Crystal	System	Theory	Remark	Elastic stiffness C11 [GPa]	Elastic stiffness C22 [GPa]	Elastic stiffness C33 [GPa]	Elastic stiffness C23 [GPa]	Elastic stiffness C13 [GPa]	Elastic stiffness C12 [GPa]
polar orthorhombic (Pca21) HfO2	(011) film at +1% biaxial strain, single domain, axis 1 the long one and 3 along the polarization as counted from fluorite	LDA	not checked against measurements	399	404	394	132	121	155
polar orthorhombic (Pca21) HfO2 with N on 6.25% of the anion sites and compensating vacancies on 3.12% of the O sites	fully relaxed (zero stress), Hf32O58N4 supercell, single ferroelectric domain, Voigt axes 1 ∥ long lattice vector and 3 ∥ P counted from fluorite	LDA	not checked against measurements	388	440	432	152	126	163